Sc3P2Bi (space group #194), neutral Sc vacancy defect (3-fold site), pure-element reservoirs, 36-atom supercell / LDA (remark: doubtful: it includes the strain energy of another functional's geometry) / formation energy 3.88 eV
BaLaAl2Ge2 (space group #164), (11-20) slab, t_film = 8.6 Å / HSE06 / density of states within about 0.2 eV of the Fermi level 0.351 states/eV per atom
ordered Mg0.4Cd0.6S0.6Te0.4 (space group #8), neutral S vacancy defect (site 1 of 3), supercell of 30 atoms / PBEsol / computed widest gap near the Fermi level 0.466 eV / computed gap between filled and empty levels 0.466 eV
Fe3As (space group Pm-3n) / PBEsol / lattice constant a 4.540 Å
Y3CuAl3Ge2 (space group #189), (10-10) slab, t_film = 12.0 Å / LDA / work function 3.23 eV
NbNi3 (space group #166), (0001) slab, t_film = 19.2 Å / r²SCAN / mean distance to the nearest neighbour 2.511 Å / distance between the film's outermost nuclei 17.19 Å / shortest distance between two atoms 2.474 Å
Sc2TiO5 (space group #63), (001) slab, t_film = 10.0 Å / HSE03 / electron affinity 3.26 eV
BaAg2SiSe2Te2 (space group #5) / SevenNet-l3i5 (machine-learned potential) / volume 29.8 Å³ per atom